{"compound": "MnCr2PbSe6", "space_group": "R3", "method": "DFT-HSE06", "remark": "doubtful: it includes the strain energy of another functional's geometry", "formation energy [eV atom⁻¹]": -0.58}
{"compound": "monoclinic ordered Sn2.5Si0.5C2", "space_group": "Cm", "method": "DFT-PBEsol", "formation energy [eV atom⁻¹]": 0.69}
{"compound": "tetragonal CoNi2Ge", "space_group": "P4/mmm", "method": "MS-B86bl", "formation energy [eV atom⁻¹]": -0.26}
{"compound": "trigonal Ca2CoZnO2S2", "space_group": "P3m1", "method": "DFT-r2SCAN", "formation energy [eV atom⁻¹]": -2.00}
{"compound": "LiC2S2", "space_group": "C2/m", "method": "DFT-HSE06", "formation energy [eV atom⁻¹]": -0.11}
{"compound": "monoclinic CdSbTe2Cl", "space_group": "C2/m", "method": "DFT (LDA)", "remark": "doubtful: it includes the strain energy of another functional's geometry", "formation energy [eV atom⁻¹]": -0.39}
{"compound": "trigonal ordered In1.75Al0.25NP", "space_group": "P3m1", "method": "DFT-PBEsol", "formation energy [eV atom⁻¹]": -0.02}
{"compound": "tetragonal ordered Cd0.8Hg0.2Se", "space_group": "I4/mmm", "method": "PET-OMat-S (machine-learned potential)", "formation energy [eV atom⁻¹]": -0.39}